bare TiN(100) substrate compared with an amorphous Si3N4 substrate exposing 4.3 NH2 and 4.3 NH sites per nm², initial uptake of bis(ethylcyclopentadienyl)ruthenium after the inhibitor pivalic acid (100 Pa; a full layer wherever it stays), precursor pressure of 10 Pa / transition-state theory on rev-vdW-DF2//r²SCAN+rVV10 (no better than guessing on published processes) (remark: this method missed its lab check on sticking probabilities; first steps on ideal surfaces, not a film's selectivity; one patch of a glass that a learned potential made; the limits are for a further step that takes 1 s or no time; the slab has a lower form; this approach missed its lab check on selectivity; uptake on Si3N4 may be too low; uptake on TiN(100) may be too low) / lower limit of log10(uptake rate on TiN(100) / uptake rate on Si3N4) at 150 °C: 71.7 / lower limit of log10(uptake rate on TiN(100) / uptake rate on Si3N4) at 250 °C: 58.1 / lower limit of log10(uptake rate on TiN(100) / uptake rate on Si3N4) at 350 °C: 48.9 / log10(r_TiN(100)/r_Si3N4) upper bound (150 °C): 79.3 / log10(r_TiN(100)/r_Si3N4) upper bound (250 °C): 64.2 / log10(r_TiN(100)/r_Si3N4) upper bound (350 °C): 54.0